Computed values

- Ru(0001) (clean), band of the torsion of CH3 bonded to N (the lower in wavenumber of 2 such; 2 modes per cell) at the reacting site after the step Ta(NMe2)5 → Ta(NMe2)4* + NMe2*, slab model with a cell area of 1.0 nm²: rev-vdW-DF2 (remark: not checked against measurements; the product may have lower forms) infrared band strength per cell for out-of-plane polarisation 0.7 km/mol
- Au(111) (clean), band of the rock of CH3 bonded to N (mixed with the antisymmetric N-C stretch of CH3 bonded to N; the 4th highest in wavenumber of 4 such; one mode per cell) at the reacting site after the step SiMe3(NMe2) → SiMe3* + NMe2*, slab model with a cell area of 1.2 nm²: rev-vdW-DF2 (remark: not checked against measurements; the real surface's full reconstruction is left out; the product may have lower forms) infrared band strength per cell for out-of-plane polarisation 0.0 km/mol
- bare α-Al2O3(0001), band of the Si-O stretch of O bonded to three Al and Si (mixed with the symmetric Al-O stretch of O bonded to three Al and Si; one mode per cell) at the reacting site after the step SiMe2(NMe2)2 → SiMe2(NMe2)* + NMe2*, 1.4 nm² cell: DFT (PBEsol) (remark: not checked against measurements; other bonds also changed, which the equation doesn't show; the product may have lower forms) infrared band strength per cell for out-of-plane polarisation 79 km/mol
- β-Si3N4(0001) with 6.0 NH2/nm² and 6.0 NH/nm², band of the umbrella of CH3 bonded to O (2 modes per cell) at the reacting site after the step N-H* + Si(nPr)(OMe)3 → N-Si(nPr)(OMe)2* + MeOH, slab model with a cell area of 1.5 nm²: rev-vdW-DF2 (remark: not checked against measurements; the product may have lower forms) infrared band strength per cell for out-of-plane polarisation 2.1 km/mol
- dimerized Si(100)-(2×1) slab with one Si–NH2 and one Si–H bond per dimer (all Si–NH2 on the same side of the row), band of the antisymmetric deformation of CH3 bonded to C (mixed with the antisymmetric deformation of CH3 bonded to N; scissor of CH2 bonded to C and N; 7 modes per cell) at the reacting site after the step N-H* + Hf(NEtMe)4 → N-Hf(NEtMe)3* + HNEtMe, slab model with a cell area of 1.2 nm²: DFT (PBEsol) (remark: not checked against measurements; the product may have lower forms; rough, from few k-points) IIR per cell (in-plane, x + y) 45 km/mol
- amorphous SiO2 with 4.1 OH per nm², band of the Si-O stretch of O bonded to Hf and Si (the lower in wavenumber of 2 such; 3 modes per cell) at the reacting site after the step O-H* + (O)2Hf(NEtMe)2* → (O)3Hf(NEtMe)* + HNEtMe (earlier: Hf(NEtMe)4 binds at O-H and loses NEtMe as HNEtMe, then the grafted group loses NEtMe as HNEtMe to another O-H), 1.5 nm² cell: r2SCAN+rVV10 (remark: not checked against measurements; one small patch, and a learned potential made the glass; the product may have lower forms) infrared band strength per cell for out-of-plane polarisation 140 km/mol
- a-InGaZnO4 (6.9 OH/nm²), band of the antisymmetric Si-O stretch of O bonded to Ga and Si (one mode per cell) at the reacting site after the step O-H* + O-Si(SiCl3)Cl2* → (O)2Si(SiCl3)Cl* + HCl (earlier: Si2Cl6 binds at O-H and loses Cl as HCl; SiCl3 = trichlorosilyl), slab model with a cell area of 1.2 nm²: DFT (PBEsol) (remark: not checked against measurements; one small patch, and a learned potential made the glass; another conformer than in r2SCAN+rVV10; a dipole slope is far from the other methods'; the product may have lower forms) infrared band strength per cell for out-of-plane polarisation 6.1 km/mol
- Mo(110) (clean), band of the antisymmetric C-H stretch of CH3 bonded to C (the 3rd highest in wavenumber of 3 such; one mode per cell) at the reacting site after the step ZnEt2 → ZnEt* + Et*, slab model with a cell area of 1.1 nm²: DFT (PBEsol) (remark: not checked against measurements; the product may have lower forms) infrared band strength per cell for out-of-plane polarisation 8.5 km/mol
- Ta(110) (clean), band of the bend of CH bonded to two C and two Ta (the 2nd highest in wavenumber of 9 such; 2 modes per cell) at the reacting site after the step RuCp2 → Ru(C5H5)* + C5H5*, slab model with a cell area of 1.2 nm²: rev-vdW-DF2 (remark: not checked against measurements; the product may have lower forms) infrared band strength per cell for out-of-plane polarisation 0.0 km/mol
- Ir(111) surface with a (2×2) overlayer of O in fcc hollows at 0.25 ML coverage, band of the skeletal bend at C bonded to three C and Pt (the higher in wavenumber of 2 such; 2 modes per cell) at the reacting site after the step Pt(MeCp)Me3 → C9H15Pt* + H* (Pt(MeCp)Me3 dissociates at a C-H bond of the ring's methyl), slab model with a cell area of 1.0 nm²: r2SCAN+rVV10 (remark: not checked against measurements; the product may have lower forms) infrared band strength per cell for out-of-plane polarisation 5.6 km/mol
- Si0.5Ge0.5(100) with OH at each dimer's Si site and H at its Ge site, arranged on alternate sides of the dimer row, band of the antisymmetric C-H stretch of CH3 bonded to Si (6 modes per cell) at the reacting site after the step O-H* + SiMe3(NMe2) → O-SiMe3* + HNMe2, slab model with a cell area of 1.2 nm²: DFT (PBEsol) (remark: not checked against measurements; one random arrangement of the alloy; the product may have lower forms) infrared band strength per cell for out-of-plane polarisation 5.7 km/mol
- OH-covered monoclinic HfO2(-111) (2.3 terminal OH nm⁻², 2.3 bridging OH nm⁻²), band of the Hf-O stretch of O bonded to two Hf (one mode per cell) at the reacting site after the step O-H* + O-HfCl3* → (O)2HfCl2* + HCl (earlier: HfCl4 binds at O-H and loses Cl as HCl), slab model with a cell area of 1.3 nm²: r2SCAN+rVV10 (remark: not checked against measurements; the product may have lower forms; less sure, as it couples to atoms that were held) infrared band strength per cell for out-of-plane polarisation 21 km/mol
- Rh(111) (clean), band of the antisymmetric In-C stretch of CH3 bonded to In (one mode per cell) at the reacting site after the step InMe3 → InMe2* + Me*, slab model with a cell area of 1.0 nm²: rev-vdW-DF2 (remark: not checked against measurements; the product may have lower forms) infrared band strength per cell for out-of-plane polarisation 0.8 km/mol
- dimerized Ge(100)-(2×1) slab with one Ge–OH and one Ge–H bond per dimer (all Ge–OH on the same side of the row), band of the Ge-O stretch of O bonded to Ge and Mo (mixed with the Mo-O stretch of O bonded to Ge and Mo; one mode per cell) at the reacting site after the step O-H* + MoO2Cl2 → O-MoO2Cl* + HCl, slab model with a cell area of 1.3 nm²: DFT (PBEsol) (remark: not checked against measurements; the product may have lower forms; rough, from few k-points) IIR per cell (in-plane, x + y) 7.2 km/mol
- Cu(111) (clean), band of the symmetric Cu-C stretch of C bonded to three Cu and O (mixed with the motion of the slab's own bonds; skeletal bend at Cu bonded to C and 9 Cu; one mode per cell) at the reacting site after the step Mo(CO)6 → Mo(CO)5* + CO*, slab model with a cell area of 0.9 nm²: r2SCAN+rVV10 (remark: not checked against measurements; the product may have lower forms) infrared band strength per cell for out-of-plane polarisation 0.1 km/mol
- zinc-blende ZnS(110) with 1 ML of H2S (one per surface Zn), one-third dissociated into SH and H, band of the wag of SH2 bonded to Zn (mixed with the rock of SH2 bonded to Zn; the lower in wavenumber of 2 such; one mode per cell) at the reacting site after the step S-H* + HfCl4 → S-HfCl3* + HCl, slab model with a cell area of 1.2 nm²: rev-vdW-DF2 (remark: not checked against measurements; the product may have lower forms) infrared band strength per cell for out-of-plane polarisation 4.9 km/mol